Computed values

We ran r2SCAN on K3LiSiO4 in P21/c, no. 14 and found that its bulk modulus is 40 GPa. We ran PBEsol on MgFeAs in P4/nmm, no. 129 and found that its bulk modulus is 109 GPa. When Hf3V2O8 in P2/c is calculated with r2SCAN, the bulk modulus is 169 GPa. We ran r2SCAN+U on Sr2FeO3F in P4/nmm, no. 129 and found that its bulk modulus is 109 GPa.